monoclinic Ca$_{5}$MnO$_{6}$ (#12) by r²SCAN+U -> gap slope with pressure -31.4 meV/GPa, calculated gap slope with log volume 3.84 eV, calculated least direct gap slope with log volume 3.86 eV, log moment slope with log volume 0.06, hydrostatic bulk modulus 122 GPa
triclinic C$_{6}$H$_{10}$Cu$_{4}$I$_{4}$N$_{8}$S$_{2}$ (#2) by r²SCAN+rVV10 -> gap slope with pressure 25.1 meV/GPa, calculated gap slope with log volume -0.40 eV, calculated least direct gap slope with log volume -0.70 eV, hydrostatic bulk modulus 15.8 GPa
monoclinic O$_{9}$PdV$_{3}$ (#15) by r2SCAN -> gap slope with pressure -88.4 meV/GPa, calculated gap slope with log volume 2.96 eV, calculated least direct gap slope with log volume 2.96 eV, log moment slope with log volume 0.17, hydrostatic bulk modulus 33.5 GPa
tetragonal AsCrGaO$_{6}$ (#102) by r²SCAN+U -> gap slope with pressure 7.7 meV/GPa, calculated gap slope with log volume -1.85 eV, calculated least direct gap slope with log volume -1.95 eV, log moment slope with log volume 0.69, hydrostatic bulk modulus 240 GPa